{"formula": "(100)-oriented tetragonal NiZnYGe₂ surface", "sg": "#119", "case": "film thickness 6.0 Å", "xc": "HISS", "remark": "doubtful: it includes the strain energy of another functional's geometry", "surface energy γ [J/m²]": 1.52}
{"formula": "tetragonal ordered CaAu₂In₀.₅Al₁.₅", "sg": "#115", "case": "neutral Al vacancy (5-fold site), cell size N_atoms = 30", "xc": "r2SCAN", "mean density of states in a window of roughly ±0.4 eV centred on EF [states/eV per atom]": 0.409}
{"formula": "Ni2SnSb", "sg": "Pmmn", "case": "(100) surface, 11.9 Å film", "xc": "LDA", "vacuum work function [eV]": 4.85}
{"formula": "In5GaP2Sb4", "sg": "P1", "case": "Sn substituting for In (site 3 of 5), 1 in 10", "xc": "r2SCAN", "a [Å]": 4.455, "length of lattice vector b [Å]": 7.750, "c lattice constant [Å]": 11.73, "average distance from the impurity site to the 4 nearest atoms [Å]": 2.772, "volumetric strain based on volume per atom [%]": 1.178}
{"formula": "MgHfNiZn", "sg": "F-43m", "case": "(110) surface, 11.1 Å film", "xc": "HISS+SOC", "vacuum work function [eV]": 4.02}
{"formula": "B2 AlRu", "xc": "PBEsol+DMFT", "highest long-lived on-site d-electron moment in the paramagnetic (PM) phase [Bohr magnetons]": 0.136, "largest equal-time local magnetic moment of any d shell [Bohr magnetons]": 1.410}
{"formula": "(11-20)-oriented rhombohedral Sc₃S₂ surface", "sg": "#166", "case": "film thickness 5.3 Å", "xc": "r2SCAN", "mean density of states in a window of roughly ±0.2 eV centred on EF [states/eV per atom]": 0.975}
{"formula": "rhombohedral VTiSc₂O₆", "sg": "#146", "case": "neutral vanadium vacancy, cell size N_atoms = 40", "xc": "AM05", "remark": "not the ground state", "cell spin magnetic moment [Bohr magnetons]": 7, "maximum local spin moment [Bohr magnetons]": 1.878}
{"formula": "monoclinic Ga₄In₂As₅Sb", "sg": "#6", "case": "substitutional Si on the Ga site (site 1 of 4), substituted fraction x = 1/8", "xc": "r²SCAN+rVV10", "remark": "doubtful: it includes the strain energy of another functional's geometry", "substitution energy [eV]": 1.43}
{"formula": "rhombohedral Al₆Ge₅", "sg": "#167", "case": "substitutional Mg on the Al site, substituted fraction x = 1/24", "xc": "PBEsol", "computed largest energy gap near the Fermi level [eV]": 0.257, "computed gap between the highest occupied and lowest unoccupied levels [eV]": 0.000}
{"formula": "(11-20)-oriented trigonal CrMgRbBr₆ surface", "sg": "#149", "case": "film thickness 13.3 Å", "xc": "PBEsol", "electron affinity [eV]": 5.25}
{"formula": "(11-20)-oriented trigonal MgCa₂O₃ surface", "sg": "#164", "case": "film thickness 8.1 Å", "xc": "r²SCAN+D3(BJ)", "E_vac − E_VBM [eV]": 3.94}